Calculated properties

Ge(100)-(2×1), with one Br on each dimer atom, etch step (*Ge)2(*GeBr)GeBr + Br2(g) → (*Ge)(*GeBr)GeBr2 + *GeBr (Br2 breaking the Ge-Ge back bond), 1.28 nm² cell by rev-vdW-DF2//r2SCAN+rVV10 (remark: not checked against measurements) -> adsorption energy before reaction (negative if bound) -0.22 eV, reaction energy (from the separated reactants to the product) -0.63 eV
O-covered Ir(111) (0.25 ML, fcc sites, 2×2), C atom (bonded to 3 H and C; one of 2 alike) of intact adsorbed SiH3(NEt2), adsorbate coverage of 0.98 per nm² by RPBE ΔSCF on r2SCAN+rVV10 geometries (remark: not checked against measurements; at best metastable, as a reacted form is lower) -> core-level C 1s binding-energy shift (relative to C bonded to 3 H and C in gaseous SiH3(NEt2), after adding the adsorbate-free surface's work function) -0.75 eV
elementary step AlH(CH3)2* → AlH(CH3)* + CH3* on NiAl(110) (Al/Ni termination) precovered with 2.4 acetylacetonate per nm², 1.64 nm² cell, acac: acetylacetonate by optB88-vdW//rev-vdW-DF2 (remark: this method puts whole depositions too far uphill; an adsorbed state may be short-lived) -> reaction energy (each species adsorbed separately) -0.27 eV
nitrogen substituting for oxygen near the interface of amorphous Al2O3 on amorphous InGa3Zn2O8, site in the amorphous InGa3Zn2O8 film, 1.1 Å off interface 1, bonds to 2 gallium and 1 indium by HSE (remark: one site in one model; a metastable level; this method missed its lab check; includes rebonding) -> vertical level above valence band of amorphous InGa3Zn2O8 (charge 0 to -1) 3.13 eV, relaxation energy after the vertical transition (charge 0 to -1) 1.53 eV, mass-weighted displacement ΔQ between the charge states (0/-1) 12.3 amu^½ Å
α-cristobalite SiO2(101) with a single-silanol density of 4.9 nm⁻², band of the rock of CH3 bonded to C (mixed with the C-C stretch of CH3 bonded to C; the 4th highest in wavenumber of 5 such; 2 modes per cell) at the reacting site after the step O-HfCl3* + tBuOH → O-HfCl2(OtBu)* + HCl (earlier: HfCl4 binds at O-H and loses Cl as HCl), 1.6 nm² per periodic cell by GGA-PBEsol (remark: not checked against measurements; the product may have lower forms) -> infrared intensity (per cell, field normal to the surface) 4.7 km/mol
alpha-gallium nitride, Sc_Ga-Ca_Ga pair, charge +1, spin 1, about Cs symmetry, nucleus: Ga with 4 N at 1.93 to 1.95 Å, 4.66 Å from the atom with the most spin, mean of 2 alike by HSE -> net spin on the atom (in its Voronoi cell) 0.004 electrons, net p spin on the atom (in its PAW sphere) 0.004 electrons, net d spin on the atom (in its PAW sphere) 0.002 electrons
CH3O on Cp-precovered Ru(0001) (1.3 Cp/nm²), slab cell with a surface area of 1.59 nm² by r2SCAN+rVV10//rev-vdW-DF2 (remark: the same calculation in rev-vdW-DF2 missed its lab check on clean surfaces; the clean surface's cell may differ in width) -> change in adsorption energy from the clean surface (positive if weaker) 0.09 eV
pristine Al(111), ordered monolayer of the alcohol C12H26O (R-OH → RO* + ½ H2, R = dodecyl), 1-molecule cell, 3.63 molecules/nm² by BEEF-vdW on rev-vdW-DF2 geometries (remark: not checked against measurements; a thicker slab binds a little more weakly) -> reaction energy per molecule (from the uncoated surface and the gas, negative if favourable) -1.74 eV
rupture of the Si–N bond of Si(OSiH3)2(NH2)-NHSiH3 (a model cluster for silicon oxynitride) by a water molecule with the aid of NH3 in aqueous solution, explicit solvation by 3 further H2O, 1 mol dm⁻³ etchant, by an associative mechanism by ωB97M-V/C-PCM//B3LYP-D4 (remark: this method missed its lab check; in ωB97M-V/SMD it lies below a neighboring minimum, so is no barrier from that side) -> Gibbs energy of the third transition state relative to the separated reactants (H transfer, 25 °C) 23.6 kJ/mol
Si(100)-(2×1) with one NH2 and one H coadsorbed on each dimer in a non-alternating arrangement along the row, surface N atom (bonded to H and Si, and to C of the adsorbate; level with the adsorbate-free surface's top heavy atom) beside reacted CF2 (turned into CHF2 (with H from the slab, on N)), adsorbate coverage of 0.85 per nm² by HSE06 ΔSCF on r2SCAN+rVV10 geometries (remark: other products may be lower) -> core-level N 1s binding energy (from the vacuum level of the adsorbate-free surface, calibrated to one measured line) 403.23 eV
amorphous In-Ga-Zn-O (In:Ga:Zn = 3:2:1), O atom (bonded to 4 In; 2.48 Å from the defect) at an O vacancy (charge +2; the missing O was bonded to 4 In; nearest metals In at 2.2 Å, In at 2.4 Å, In at 2.5 Å, In at 2.5 Å and In at 3.0 Å) by r²SCAN (remark: not checked against measurements; a learned potential made the glass; without the cell's charged background, about 0.2 eV higher per unit of positive charge; with the core hole its sign may differ) -> initial-state O 1s binding-energy shift (relative to its element's mean in the defect-free film) 0.86 eV, initial-state O 1s binding-energy shift (relative to the same atom without the defect) 0.58 eV
bare (110) face of RuAl, Pt atom (bonded to 4 C, and to 2 Ru and Al of the surface) of intact adsorbed Pt(MeCp)Me3, adsorbate coverage of 1.00 per nm² by r2SCAN on r2SCAN+rVV10 geometries (remark: partly dissociated, with a bond stretched by over 18%; at best metastable, as a reacted form is lower) -> Bader charge of Pt (ground state) 0.11 e, Bader charge of Pt (with the core hole, counting its charge) 0.12 e, adsorbate's gain of Bader electrons with the core hole (which overstates the charge transfer) 0.82
AlAs (F-43m) with a substitutional beryllium concentration of 1.4×10²¹ cm⁻³ (6.25% of the aluminum sublattice), neutral dopants in a periodic supercell, undoped r2SCAN lattice parameters, without SOC by LAK on r2SCAN geometries (remark: not checked against measurements) -> shift of the valence band edge on doping (aligned at the host's cores) 0.154 eV, spectral weight kept by the valence band edge 98 %, share of the valence band edge on Be 1.7 %, shift of the conduction band edge on doping (aligned at the host's cores) 0.127 eV, spectral weight kept by the conduction band edge 100 %, share of the conduction band edge on Be 2.1 %
trigonal divanadium nitride (P-31m), Si diffusing by the vacancy mechanism, occupying the V lattice site, associated with a missing V atom by r²SCAN (remark: not checked against measurements) -> solute-vacancy binding energy (positive if they attract) 0.66 eV
As vacancy near the pseudomorphic In0.5Ga0.5P/GaAs(001) interface, in GaAs, 7.7 Å from interface 1, bonded to 4 Ga atoms by HSE (remark: one site in one model; shallow levels aren't counted; the defect moves or rebonds away from this site) -> stable charge with the Fermi level at the VBM of GaAs 1 e, stable charge with the Fermi level at the CBM of GaAs -3 e
bare TiN(100) facet, reaction H2O → OH* + H* (dissociative adsorption), in-plane supercell area 1.16 nm² by rev-vdW-DF2//r2SCAN+rVV10 (remark: not checked against measurements; its electronic state is in doubt) -> adsorption energy before reaction (negative if bound) -0.61 eV, reaction energy (from the separated reactants to the product) -0.40 eV